{"formula": "rhombohedral Al4C3", "sg": "R-3m", "case": "element: C", "xc": "r2SCAN, initial state alone", "mean C 1s core-electron binding energy (CEBE) neglecting final-state effects [eV]": 281.86, "largest initial-state C 1s core-level shift between any two sites [eV]": 2.10}